With PBE, we obtain for the cesium rubidium gadolinium iodide Cs$_{2}$RbGdI$_{6}$ (space group R3) an atomic volume of 57 Å³/atom.

With r²SCAN, we obtain for NaCl-type CsF a density of 4.65 g/cc and a cohesive energy of 3.64 eV/atom. As measured, it has a density of 4.64 g/cm³ (single crystal) and a cohesive energy of 164.5 kcal/mol.

Calculations on the copper nickel oxide CuNiO$_{2}$ (space group C2/m) with r²SCAN yield a density of 6.72 g/cc, an E$_{compound}$ − E$_{competing}$ phases of 16 meV per atom and a cohesive energy of 4.51 eV/atom.

Calculations on TaNa$_{4}$O$_{4}$Cl (space group C2/c) with PBE yield an atomic volume of 16 Å³/atom.